DFT results

| Formula | Space group | Case | Theory | Spin population summed over all Nb atoms [electrons] | Spin population summed over all O atoms [electrons] | Spin population summed over all Zr atoms [electrons] |
|---|---|---|---|---|---|---|
| monoclinic ZrO2 | P21/c | Nb on Zr's site next to interstitial O, charge -2, spin 1/2, about C1 symmetry | r²SCAN on HSE06 geometries | 0.75 | 0.19 | 0.06 |